W at the Σ5 symmetric tilt grain boundary on the (310) plane with [001] tilt axis in fcc Ir, one solute atom per 0.94 nm² | r2SCAN meta-GGA (remark: this method missed its lab check) | energy change on moving the solute from a substitutional site in bulk Ir to the most stable segregation site -0.32 eV